Simulation summary

Sr10(O2)(PO4)6 (P-6)
functional: DFT-r2SCAN
cell volume per atom: 14.4 Å^3/atom

Co5Sn11Ru3Te13 (P-1)
functional: DFT-r2SCAN
total magnetic moment per atom: 0.00 μB/atom

BaLa2CdSe5 (I4/mcm)
functional: r2SCAN+rVV10
cell volume per atom: 28.3 Å^3/atom

Y2C3Te (C2/m), (11-2) surface
functional: r2SCAN+rVV10
surface energy γ: 0.58 J/m2

YHfGe2 (Pmn21)
functional: DFT-r2SCAN
average energy of a set of vacancies: 1.76 eV

MgPd2Ga (P63/mmc)
functional: DFT-r2SCAN
mass density: 7.70 g cm⁻³
decomposition energy ΔE_d (compound minus competing phases): 70 meV/atom
cohesion energy: 3.83 eV atom⁻¹
density of states at the Fermi level: 0.38 per eV per atom

Cr2Al (I4/mmm)
functional: DFT-r2SCAN
formation enthalpy: -0.15 eV atom⁻¹
measured: formation enthalpy -32.7 kJ/mol, or -0.113 eV/atom (C11)

BiSb (R3m)
functional: r2SCAN+D4
shear modulus: 21 GPa
E-modulus: 53 GPa

Zn10Ti19O48 (P1)
functional: r2SCANh
formation enthalpy: -2.91 eV atom⁻¹

Cu19O10(010) (P2/m)
functional: r2SCAN+U+rVV10
surface energy γ: 0.83 J/m2

Sc15VRu8OsPt7(21-34) (R3m)
functional: DFT-PBEsol
surface energy γ: 2.15 J/m2

Zr3Ni3Sb4 (I-43d)
functional: the study of doping limits (r2SCAN, against HSE06's band edges)
p-type doping limit relative to the valence band maximum: -0.55 eV
E_C − E_F at the n-type doping limit: -0.41 eV

behierite (TaBO4)
functional: DFT-r2SCAN
STH binding energy: 0.10 eV
single-particle level of the hole polaron measured from the VBM: 0.91 eV

Nb2OsB2 (P4/mnc)
functional: DFT-r2SCAN
theoretical VBM–CBM gap: 0.00 eV

Hf4Zr16O37S (P1)
functional: DD-r2SCANH with spin-orbit coupling
theoretical VBM–CBM gap: 2.60 eV

Cu4Si (I4/m)
functional: DFT-r2SCAN
total magnetic moment per atom: 0.00 μB/atom

Ru2O2F5 (P-1)
functional: DFT-r2SCAN
bulk modulus: 24 GPa

SrOsAl4 (Pmma)
functional: DFT-r2SCAN
formation enthalpy: -0.39 eV atom⁻¹

Cu2CdSiS4(001) (P21/m)
functional: r2SCAN+rVV10
E_vac − E_VBM: 5.31 eV

Ca2ThF6 (P63/mmc)
functional: DD-r2SCANH with spin-orbit coupling
theoretical VBM–CBM gap: 2.67 eV

Rh2Ge3Te2Se (P-1)
functional: r2SCAN+rVV10
total magnetic moment per atom: 0.00 μB/atom

LaRhAsO (P4/nmm)
functional: DFT-r2SCAN
formation enthalpy: -2.17 eV atom⁻¹

SrSnF4 (P4/nmm)
functional: r2SCAN+rVV10
bulk modulus: 37 GPa

CoRh4Pd2(0001) (R-3m)
functional: DFT-PBEsol
surface energy γ: 1.57 J/m2